the gas-phase dissociative electron attachment e⁻ + IrH(chd) → Ir(chd)⁻ + H (chd: 1,3-cyclohexadiene) was studied in ωB97M-V//ωB97X-D3(BJ) (remark: not checked against measurements), where its thermochemical threshold energy at 0 K equals 3.12 eV.